DFT results

Compound & System & Method & Remark & Result \\
\hline
bond scission in adsorbed CHCHNH yielding CHCHN* + H* on the Ni/Si termination of NiSi(010) (Miller indices for b < a < c) & - & harmonic transition-state theory on rev-vdW-DF2 & this method missed its lab check on barriers & log10 of the forward rate constant in s⁻¹ (200 °C) 2.3; log10 of the forward rate constant in s⁻¹ (300 °C) 4.1; log10 of the forward rate constant in s⁻¹ (400 °C) 5.4; log10 of the backward rate constant in s⁻¹ (300 °C, per site at unit coverages) 5.2 \\
the reaction CF2* → CF* + F* on Ir(100) & - & harmonic transition-state theory on rev-vdW-DF2 & this method missed its lab check on barriers & log10 of the forward rate constant in s⁻¹ (200 °C) 8.4; log10 of the forward rate constant in s⁻¹ (300 °C) 9.2; log10 of the forward rate constant in s⁻¹ (400 °C) 9.8; log10 of the backward rate constant in s⁻¹ (300 °C, per site at unit coverages) 3.1 \\
the reaction SiHCl3* → SiHCl2* + Cl* on Si-terminated MnP-type RhSi(011) (axes b < a < c) precovered with 12.6 Si per nm² & 1.58 nm² cell & harmonic transition-state theory on rev-vdW-DF2 & this method missed its lab check on clean surfaces' barriers; the search may have missed a lower arrangement of the layer; the saddle is mainly another motion than the bond's breaking & log10 of the forward rate constant in s⁻¹ (200 °C) 7.9; log10 of the forward rate constant in s⁻¹ (300 °C) 8.7; log10 of the forward rate constant in s⁻¹ (400 °C) 9.2; log10 of the reaction probability per collision from the gas (300 °C) -3.7 \\
chlorine transfer from adsorbed Al(CH$_3$CH(CH$_2$)CH$_3$)Cl to the Al/Ru-terminated RuAl(110) surface leaving adsorbed Al(CH$_3$CH(CH$_2$)CH$_3$) & - & harmonic transition-state theory on r2SCAN+rVV10//rev-vdW-DF2 & the same calculation in rev-vdW-DF2 missed its lab check on barriers; the slab's lower magnetic state isn't used & log10 of the forward rate constant in s⁻¹ (200 °C) 9.7; log10 of the forward rate constant in s⁻¹ (300 °C) 10.3; log10 of the forward rate constant in s⁻¹ (400 °C) 10.7; log10 of the backward rate constant in s⁻¹ (300 °C, per site at unit coverages) 11.0 \\
the reaction CH2NH2* → CHNH2* + H* on Al-terminated D023-ZrAl3(110) & - & harmonic transition-state theory on optB88-vdW//rev-vdW-DF2 & the same calculation in rev-vdW-DF2 missed its lab check on barriers & log10 of the forward rate constant in s⁻¹ (200 °C) -0.9; log10 of the forward rate constant in s⁻¹ (300 °C) 1.5; log10 of the forward rate constant in s⁻¹ (400 °C) 3.2; log10 of the backward rate constant in s⁻¹ (300 °C, per site at unit coverages) 7.9 \\
the reaction SiH2I2* → SiHI2* + H* on Ni-terminated δ-Ni2Si(100) (axes b < a < c) precovered with 2.9 CH2CHCH2 per nm² & 1.05 nm² cell & harmonic transition-state theory on r2SCAN+rVV10//rev-vdW-DF2 & the same calculation in rev-vdW-DF2 missed its lab check on clean surfaces' barriers; the layer rearranges into a higher form than its reference, and a lower one may exist; it may split as it lands & log10 of the forward rate constant in s⁻¹ (200 °C) 12.3; log10 of the forward rate constant in s⁻¹ (300 °C) 12.4; log10 of the forward rate constant in s⁻¹ (400 °C) 12.6 \\
the reaction NiCp(NO)* → Ni(cyclo[CCHCHCHCH])(NO)* + H* on Al-terminated NiAl(100) & - & harmonic transition-state theory on RPBE//rev-vdW-DF2 & an adsorbate's ring lies on the surface, and has nearly left its metal; it probably has a faster way to split & log10 of the forward rate constant in s⁻¹ (200 °C) 2.5; log10 of the forward rate constant in s⁻¹ (300 °C) 4.4; log10 of the forward rate constant in s⁻¹ (400 °C) 5.8; log10 of the backward rate constant in s⁻¹ (300 °C, per site at unit coverages) 0.3 \\
the reaction SiIOCH3* → CH3O* + SiI* on Si-terminated HfSi(210) (axes b < c < a) & - & harmonic transition-state theory on RPBE//rev-vdW-DF2 & - & log10 of the forward rate constant in s⁻¹ (200 °C) 8.2; log10 of the forward rate constant in s⁻¹ (300 °C) 9.2; log10 of the forward rate constant in s⁻¹ (400 °C) 9.8; log10 of the backward rate constant in s⁻¹ (300 °C, per site at unit coverages) 6.4 \\
the reaction BH2N(C(CH3)(NCH3))(CH3)* → Me-amd* + BH2* on Rh(111) & Me-amd: N,N'-dimethylacetamidinate & harmonic transition-state theory on r2SCAN+rVV10//rev-vdW-DF2 & the same calculation in rev-vdW-DF2 missed its lab check on barriers; a lower, chelated state may have been missed; the slab's lower magnetic state isn't used & log10 of the forward rate constant in s⁻¹ (200 °C) 4.5; log10 of the forward rate constant in s⁻¹ (300 °C) 6.1; log10 of the forward rate constant in s⁻¹ (400 °C) 7.2 \\
surface reaction Si(CH$_3$)$_2$(CHCH$_2$)* → Si(CH$_3$)$_2$* + CH$_2$CH* on η2 CuAl(001) (Al/Cu termination, b < c < a setting) & - & harmonic transition-state theory on r2SCAN+rVV10//rev-vdW-DF2 & the same calculation in rev-vdW-DF2 missed its lab check on barriers & log10 of the forward rate constant in s⁻¹ (200 °C) -2.4; log10 of the forward rate constant in s⁻¹ (300 °C) 0.7; log10 of the forward rate constant in s⁻¹ (400 °C) 2.8; log10 of the backward rate constant in s⁻¹ (300 °C, per site at unit coverages) 9.2 \\
decomposition of SiHCl$_3$* to SiCl$_3$* + H* over silicon-terminated tetragonal MoSi$_2$(112) with preadsorbed fluorine (16.9 atoms/nm²) & 1.24 nm² surface supercell & harmonic transition-state theory on optB88-vdW//rev-vdW-DF2 & the same calculation in rev-vdW-DF2 missed its lab check on clean surfaces' barriers; the surface itself rearranges; the layer has a lower arrangement that the search missed; the layer rearranges into a higher form than its reference, and a lower one may exist; may include a further rebuilding of the surface; further bonds break past the saddle & log10 of the forward rate constant in s⁻¹ (200 °C) -23.1; log10 of the forward rate constant in s⁻¹ (300 °C) -16.9; log10 of the forward rate constant in s⁻¹ (400 °C) -12.6 \\
reaction Co(iPr-dad)2* → Co(CH3CH(CH3)NCHCNCH(CH3)CH3)(iPr-dad)* + H* on Co/Si-terminated CoSi(100) precovered with 14.1 Si per nm² & 1.56 nm² cell, iPr-dad: 1,4-diisopropyl-1,4-diazabutadiene & harmonic transition-state theory on r2SCAN+rVV10//rev-vdW-DF2 & the same calculation in rev-vdW-DF2 missed its lab check on clean surfaces' barriers; the surface itself rearranges; the energy of spin polarization is rev-vdW-DF2's; the slab's lower magnetic state isn't used; may be too fast, as any rise to the separated fragments isn't counted & log10 of the forward rate constant in s⁻¹ (200 °C) 2.8; log10 of the forward rate constant in s⁻¹ (300 °C) 4.7; log10 of the forward rate constant in s⁻¹ (400 °C) 6.1 \\